- the gas-phase abstraction Ir(Me-amd)(CO)2 + CH3 → Ir(CH3NC(CH3)NCH2)(CO)2 + CH4, Me-amd: N,N'-dimethylacetamidinate: ωB97X-D3(BJ) molar activation entropy from infinitely separated reactants along the doublet reaction path at 1 bar and 298 K -133.5 J/(mol K), zero-point energy correction to the activation enthalpy from separated reactants (doublet pathway) -2.2 kJ mol⁻¹
- hydroxylated wurtzite ZnO(0001) surface with 5.6 OH per nm² in bridge sites, Cl atom (bonded to 2 Zn of the surface) of reacted TaCl5 (split into Cl4Ta (on O and Zn) and Cl (on Zn)), at a coverage of 0.92/nm²: r2SCAN on r2SCAN+rVV10 geometries (remark: the slab has an unscreened polarization field; other products may be lower) Bader charge on Cl in the ground state -0.66 e, atoms-in-molecules (AIM) charge on Cl with the core vacancy present and its charge counted 0.02 e, Bader electrons gained by the adsorbate upon core-hole creation (overestimates the charge transfer) 0.23
- amorphous In-Ga-Zn oxide (In:Ga:Zn = 3:2:1), O atom (bonded to 3 In and 1 Zn; 3.35 Å from the defect) at interstitial H (charge +1; as a hydroxyl; nearest metals In at 2.3 Å, In at 2.5 Å, In at 2.6 Å, Zn at 2.7 Å and In at 2.8 Å): r2SCAN (remark: not checked against measurements; a learned potential made the glass; without the cell's charged background, about 0.2 eV higher per unit of positive charge; with the core hole its sign may differ) initial-state oxygen 1s core-electron binding energy minus its mean value in the film without defects 0.37 eV, initial-state contribution to the O 1s binding energy shift, referenced to the same atom with no defect present 0.04 eV
- the first intermediate in the aqueous cleavage of the Si-N bond of Si(CH3)(NH2)2-NHSiH3 (a cluster model of SiCN) by H2PO4⁻, 3 further explicit waters, etchant at 1 mol/L, associative path; at this point: adduct: B3LYP-D4/C-PCM internuclear distance of the scissile Si–N bond to the leaving group 1.743 angstrom, new Si–O bond length 1.776 angstrom, angle θ between the newly formed bond and the bond to the leaving group (LG) 88 degrees
- theta-aluminum(III) oxide in C2/m, monoclinic, nearest-neighbor F_O–Hᵢ pair, charge +1, spin 1/2, on the O site with 3 Al at a mean 1.83 Å, about C1 symmetry, nucleus: O with 4 Al at 1.82 to 2.02 Å, 2.3 Å from the atom with the most spin: HSE06 (remark: this charge is never the stable one) a_iso(¹⁷O) -16.5 MHz, ¹⁷O anisotropic hfi parameter (A∥ − a)/2 -3.88 MHz, oxygen-17 quadrupole coupling constant (QCC) -1.07 MHz, quadrupolar asymmetry parameter η_Q 0.12, site spin magnetisation (Voronoi-cell integration) 0.021 electrons, spin-up minus spin-down s occupation in the atom's PAW sphere 0.002 electrons
- surface reaction CH₃C(CH)N(a) → CH₃CN(a) + CH(a) on NiSi(010) terminated by both Ni and Si atoms (cell with b < a < c): rev-vdW-DF2 (remark: this method missed its lab check; the barrier may be too low, as DFT didn't follow the whole path) E_a from the adsorbed reactant 1.28 eV
- gas-phase dissociative ionization e⁻ + Hf(SiH3)(NMe2)3 → Hf(SiH3)(NMe2)2 + NMe2⁺ (rearranged) + 2 e⁻: PBE0-D3(BJ)//ωB97X-D3(BJ) (remark: not checked against measurements) thermochemical onset at 0 K 10.12 eV
- hydroxylated monoclinic HfO₂(001) (7.6 bridging OH per nm²) with adsorbed N₂H₄, 0.95 intact molecules per nm²: RPBE-D3//r2SCAN+rVV10 (remark: not checked against measurements) adsorption energy (negative if bound) -1.12 eV
- near-interface V_O in a HfO₂/SiO₂/Si(110) heterostructure, 0.9 Å into the amorphous HfO2 from interface 2, the first interface of SiO2 with HfO2, total charge +1, reaction: H in the O vacancy → the vacancy + H on a nearby anion: HISS + transition-state theory with a kT/h prefactor (remark: one path at one site in one model; the products have a lower arrangement; not checked against measurements) log10 k_−1 (k_−1 in s⁻¹, reverse step, ZPE-corrected) at 125 °C -4.6, log10 k_−1 (k_−1 in s⁻¹, reverse step, ZPE-corrected) at 400 °C 2.8
- an extra Mg atom in amorphous W36Si14N50, relaxed from the largest voids, mean over sites: RPBE on r2SCAN geometries (remark: not checked against measurements; a learned potential made the glass) solution energy with respect to elemental bulk Mg -1.16 eV
- AlN(10-10), with one NH2 on each top Al and one H on each top N, band of the Al-N stretch of NH2 bonded to Al and Hf (2 modes per cell) at the reacting site after the step N-H* + N-Hf(NH2)3* → (N)2Hf(NH2)2* + NH3 (earlier: HfCl4 binds at N-H and loses Cl as HCl, then NH3 replaces the grafted group's Cl with NH2, releasing HCl (three times)), 0.9 nm² cell: rev-vdW-DF2 (remark: not checked against measurements; the product may have lower forms) I_IR per cell (E ⊥ surface) 4.8 km/mol
- HCl* → Cl* + H* on Si-terminated CoSi₂(111) with 5.4 N/nm² precoverage, A = 1.12 nm²: harmonic transition-state theory on r2SCAN+rVV10//rev-vdW-DF2 (remark: the same calculation in rev-vdW-DF2 missed its lab check on clean surfaces' barriers; the surface itself rearranges; counts from the reactant's rearranged layer; may include a further rebuilding of the surface; the layer is metastable) log10(s_r) at 300 °C, with s_r the reactive sticking coefficient without blocking by the layer -0.9
- α-cristobalite SiO₂(101) slab bearing 4.9 single silanols (≡Si-OH) per square nanometer of surface, band of the bend of OH bonded to Hf and Si (mixed with the Si-O stretch of OH bonded to Si; bend of OH bonded to Si; the higher in wavenumber of 2 such; 2 modes per cell) at the reacting site before the step Hf-O-H* + SiH(NMe2)3 → Hf-O-SiH(NMe2)2* + HNMe2 (earlier: HfCl4 binds at O-H and loses Cl as HCl, then H2O replaces the grafted group's Cl with OH, releasing HCl (three times)), simulation cell of 1.6 nm²: PBEsol (remark: not checked against measurements) I_IR per cell (E ⊥ surface) 230 km/mol
- AlCl₃(ads) on (Al,Sc)-terminated Al₃Sc(111) with Br preadsorbed at 7.7 nm⁻², A = 1.16 nm²: RPBE//rev-vdW-DF2 (remark: a rough estimate, and no saddle) ΔE_pen of the molecule through the layer, relative to the free gas-phase molecule 2.30 eV
- SiIN(CH₃)₂* dissociating to N(CH₃)₂* + SiI* on Si/Ti-terminated C54 TiSi₂(131) in the a < b < c axis convention: harmonic transition-state theory on r2SCAN+rVV10//rev-vdW-DF2 (remark: the same calculation in rev-vdW-DF2 missed its lab check on barriers; the barrier may be far too high, as the path may not begin at the reactant's lowest pose) log₁₀(k_−1/s⁻¹), reverse step, per site with θ = 1 for each reacting adsorbate, T = 300 °C -2.8
- SiO2 on Si3N4, added Se atom (bonded to 2 Si at 2.19 to 2.23 Å with an angle of 98°; 5.6 Å into the amorphous Si3N4 from the interface) at an N dangling bond (backed by two Si) with Se in place of the N (charge 0; 5.6 Å into the amorphous Si3N4 from the interface) in a stack: r2SCAN ΔSCF on HSE06 geometries (remark: atoms' shifts narrowly missed their lab check; one small model of the interface) Se 3d binding energy measured from the amorphous Si₃N₄ valence-band maximum minus that of gaseous H₂Se measured from the vacuum level -8.95 eV
- WSi₂(112) surface reaction HCN* → CH* + N* (tetragonal structure, Si-terminated slab, 14.5 at./nm² of preadsorbed Si), A = 1.24 nm²: RPBE//rev-vdW-DF2 (remark: not checked against measurements; an adsorbed state may be short-lived; the search may have missed a lower arrangement of the layer) ΔE_rxn (species adsorbed separately) -1.74 eV
- gas-phase reaction O2 → 2 O: a collision-limit estimate on CCSD(T)//PBE0-D3(BJ) with Lindemann falloff (remark: not checked against measurements; the program warned about an electronic state) log k upper limit (base 10, k in s⁻¹) at 300 °C and 100 Pa N₂ -36.7
- *Mo(CH₂CHCHCH₂)₃ + *O → *Mo(CH₂CHCHCH₂)₂(CH₂CHCCH₂) + *OH on Mo(110): optB88-vdW//rev-vdW-DF2 (remark: the same calculation in rev-vdW-DF2 missed its lab check; the barrier may be far too high, as the path may not begin at the reactant's lowest pose) transition-state energy relative to the separately adsorbed reactants 2.43 eV
- gallium monoarsenide, nearest-neighbor V_Ga–Hᵢ pair, total magnetic moment 1 μB for q = -1 and 0 μB for q = -2: HSE06 ΔQ in the one-dimensional configuration coordinate diagram (-1/-2) 2.46 amu^½ Å, maximum atomic displacement between charge states -1 and -2 0.10 angstrom
- a-ZrO₂, reaction Zr-O + CH3OH → Zr-OCH3 + H-O of one molecule with one Zr-O bond, site picked for a low product: 2.18 Å bond, attacked Zr coordinated by 6 O, leaving O coordinated by 4 Zr at 100°, 103°, 106° to the bond: r2SCAN+rVV10 (remark: this method missed its lab check on reaction energies; a learned potential made the glass; other bonds change too; the search is unsure in glasses with a metal; the attacked bond doesn't fully break) energy change on reaction, starting from the free gas and the gas-free glass (negative when favoured) -0.40 eV
- 2H-MoS2 in P63/mmc, N on S's site, 2H polytype, at the measured lattice, charge -1, C3v symmetry: RPBE average distance between the defect N atom and 3 neighboring Mo atoms 2.030 angstrom
- [Cr(C₂H₇NO)(C₂H₈NO)(OH)(H₂O)₂]3+ (solvent: water), octahedral, quartet, ligand bound by 2 alcohol OH and 1 amine N, protonated at amine N and coordinated alcohol O ×2; ligand, in any protonation state: ethanolamine: B3LYP-D4/C-PCM with 12 explicit outer waters ⟨r(Cr–OH_alcohol)⟩ 2.046 angstrom, average bond distance between Cr and the amine N of the ligand 2.071 angstrom, mean Cr–O(hydroxido) bond length 1.899 angstrom, average Cr–O_w bond distance 2.002 angstrom, number of hydrogen bonds accepted from the solute by outer-shell water molecules 9, count of accepted hydrogen bonds from outer-sphere water 1
- Mg at the [1-10]-tilt Σ3 (111) symmetric grain boundary in bcc W, substitutional at W site, 1.44 solute atoms/nm²: r2SCAN shortest Mg-W contact 2.91 angstrom, net atomic charge of the Mg solute from Bader analysis 1.58 e, dilation normal to the GB plane relative to the clean GB 0.01 angstrom
- bond-breaking step CH₃CH₂I* → CH₃CHI* + hydrogen adatom on rhodium (111) with a preadsorbed PF₃ density of 3.0 nm⁻², A = 1.01 nm²: optB88-vdW//rev-vdW-DF2 (remark: the same calculation in rev-vdW-DF2 missed its lab check on clean surfaces' barriers; the barrier may be too high, as the path starts above the reactants' lowest state; only an estimate, as no saddle converged; a reactant or product has no intact minimum; the clean surface's value is doubtful; further bonds break past the saddle) transition-state destabilization relative to the clean surface, both energies referenced to the gas (positive = less stable) 0.34 eV
- CH3N(CH2)CH2 adsorbed on Al-terminated NiAl(100): rev-vdW-DF2 (remark: this method missed its lab check) reaction energy to form it from the gases CH₄, NH₃ and H₂ 1.11 eV
- elementary step H₂* → 2 H* on the Al/Co-terminated (110) surface of CoAl bearing 7.7 preadsorbed Cl per nm², A = 0.91 nm²: harmonic transition-state theory on r2SCAN+rVV10//rev-vdW-DF2 (remark: the same calculation in rev-vdW-DF2 missed its lab check on clean surfaces' barriers; the program warned about an electronic state; the slab's lower magnetic state isn't used) log₁₀(k_−1/s⁻¹), reverse step, per site with θ = 1 for each reacting adsorbate, T = 300 °C -6.9, log10(s_r) at 300 °C, with s_r the reactive sticking coefficient without blocking by the layer -10.9
- a Ge dangling bond (backed by two Si and one Ge) with N in place of the Ge near the interface of SiO2 on relaxed Si0.25Ge0.75(001), 1.4 Å into the Si0.25Ge0.75 from interface 1: HSE06 (remark: one site in one model; one charge is only metastable; this method missed its lab check) ε(+2/+1) − E_VBM, Si₀.₂₅Ge₀.₇₅ -0.38 eV, ε(+2/0) − E_VBM, Si₀.₂₅Ge₀.₇₅ -0.96 eV, ε(+1/0) − E_VBM, Si₀.₂₅Ge₀.₇₅ -1.54 eV, ε(0/-1) − E_VBM, Si₀.₂₅Ge₀.₇₅ 1.01 eV, ε(0/-2) − E_VBM, Si₀.₂₅Ge₀.₇₅ 0.99 eV, ε(-1/-2) − E_VBM, Si₀.₂₅Ge₀.₇₅ 0.97 eV
- 4H-carborundum in P6₃mc, hexagonal, nearest-neighbor N_C–P_C pair, lowest-energy structure taken separately for each charge: DD-r2SCAN (remark: not checked against measurements) P_min (q = +1, E_F at VBM), lowest principal value of the elastic dipole tensor P_ij (P > 0 for expansion) 11.6 eV, P_2 (principal elastic dipole components ordered P_1 ≤ P_2 ≤ P_3, positive = expansive), q = +1, E_F = E_VBM 13.6 eV, largest principal value of the elastic dipole tensor in charge state +1 with the Fermi level at the VBM (positive for lattice expansion) 16.6 eV
- HCl-induced Zr–N bond rupture in the oxidized zirconium nitride surface model ZrF₃-NH₂ under aqueous conditions, 3 extra explicit H2O, [preassociated etchant] = 1 M, via initial coordination of the entering group to the metal: PBE0-D3(BJ)/SMD//B3LYP-D4 (remark: this method missed its lab check; includes the metal's uptake of water; the metal may hold too few waters) Gibbs energy change ΔG for forming the prereaction complex from the separated reactants at 25 °C -145.5 kJ mol⁻¹, activation free energy from the separated reactants to the first transition state (Zr–Cl bond formation) at 25 °C -110.1 kJ mol⁻¹, relative Gibbs energy ΔG of the intermediate (bond uncleaved, incoming non-water group bound to the metal, 25 °C, separated reactants as zero) -148.6 kJ mol⁻¹, free-energy change from the separated reactants to the second transition state (Zr–N bond scission accompanied by hydrogen transfer) at 25 °C -101.7 kJ mol⁻¹, Gibbs free energy change from the separated reactants to the product complex at 25 °C -159.4 kJ mol⁻¹
- a-InGaZnO₄ model prepared by cooling at 3 K/ps, random atom, non-defective: HSE06 ΔSCF on r2SCAN geometries (remark: not checked against measurements; a learned potential made the glass) In 3d BE shift vs. the defect-free film's In mean (average of 16 sites) -0.08 eV, lowest In 3d core-level shift among 16 sites, relative to the mean In 3d binding energy of the defect-free film -0.63 eV, In 3d binding energy minus its mean over In atoms in the defect-free film, highest of 16 sites 0.39 eV, 1σ scatter in ΔE_B(In 3d) over 16 sites 0.29 eV, average In 3d chemical shift for indium bonded to 5 O (8 sites, relative to the mean indium binding energy in the defect-free film) 0.07 eV, average In 3d chemical shift for indium bonded to 6 O (8 sites, relative to the mean indium binding energy in the defect-free film) -0.22 eV
- reaction Ir(EtCp)(CO)2* → Ir(EtCp)(CO)* + CO* on Ir(111) precovered with 1.9 (EtCp) per nm², A = 1.61 nm²: harmonic transition-state theory on optB88-vdW//rev-vdW-DF2 (remark: the same calculation in rev-vdW-DF2 missed its lab check on clean surfaces' barriers; an adsorbate's ring lies on the surface, and has nearly left its metal; may be too fast, as any rise to the separated fragments isn't counted) log10 k_fwd (s⁻¹) at 200 °C 9.9, log10 k_fwd (s⁻¹) at 300 °C 10.5, log10 k_fwd (s⁻¹) at 400 °C 10.9